Simulation summary

| compound | system | functional | remark | Eb (>0 bound) vs. interstitial H at 5.7 Å in a-Si3N4, EF = E_CBM(Al0.25Ga0.75N) [eV] |
|---|---|---|---|---|
| •N≡Si2Ga dangling bond with an added H, near the interface of Si3N4 on polar-face Al0.25Ga0.75N | 1.3 Å inside a-Si3N4, from interface 1, the metal face (0001) of Al0.25Ga0.75N against Si3N4 | r2SCAN | one site in one model; a lower structure may be missing; the defect moves or rebonds away from this site; not checked against measurements | -0.72 |